Calculated properties

HfNb2N (No. 129), +3% biaxial strain in the (001) plane, other dimensions held by r2SCAN → energy relative to the unstrained structure 35.11 meV per atom, average in-plane stress (tensile positive) 11.47 GPa
Pb2SnSe2Te (No. 164), +4.5% biaxial strain in the (10-10) plane, other dimensions held by rev-vdW-DF2 → energy relative to the unstrained structure 36.89 meV per atom, average in-plane stress (tensile positive) 3.735 GPa
Sc2Ru2Al (No. 71), +0.8% biaxial strain in the (001) plane by PET-OMat-S (machine-learned potential) → energy relative to the unstrained structure 1.794 meV per atom, average in-plane stress (tensile positive) 1.990 GPa
Ga4AlP4As (Imm2), -0.8% biaxial strain in the (010) plane by PBEsol → energy relative to the unstrained structure 1.465 meV per atom, average in-plane stress (tensile positive) -1.429 GPa
K2TlAsCl6 (No. 146), +0.8% biaxial strain in the (11-20) plane by PBEsol → energy relative to the unstrained structure 0.260 meV per atom, average in-plane stress (tensile positive) 0.171 GPa
PbSe2 (No. 140), +1.5% uniaxial strain along [100] by GFN1-xTB (tight binding) → energy relative to the unstrained structure 1.433 meV per atom, uniaxial stress (tension positive) 1.368 GPa
MgGeN2 (R3m), +1% uniaxial strain along [0001], other dimensions held by r2SCAN → energy relative to the unstrained structure 1.036 meV per atom, uniaxial stress (tension positive) 3.075 GPa
La6MoO12 (No. 148), +1.5% biaxial strain in the (10-10) plane by MACE-MPA-0 (machine-learned potential) → energy relative to the unstrained structure 3.858 meV per atom, average in-plane stress (tensile positive) 2.466 GPa
graphite (C) (P63/mmc), -1% uniaxial strain along [1-100] by r²SCAN+rVV10 → energy relative to the unstrained structure 2.980 meV per atom, uniaxial stress (tension positive) -11.04 GPa
CuAl2-type Ta2Ni, -3% biaxial strain in the (001) plane by EAM (force field) → energy relative to the unstrained structure 21.20 meV per atom, average in-plane stress (tensile positive) -6.985 GPa
alpha-SnS, +2% biaxial strain in the (100) plane, other dimensions held by r2SCAN → energy relative to the unstrained structure 4.881 meV per atom, average in-plane stress (tensile positive) 1.446 GPa
ST12 Ge, +3% biaxial strain in the (001) plane, other dimensions held by SevenNet-0 (machine-learned potential) → energy relative to the unstrained structure 11.47 meV per atom, average in-plane stress (tensile positive) 2.665 GPa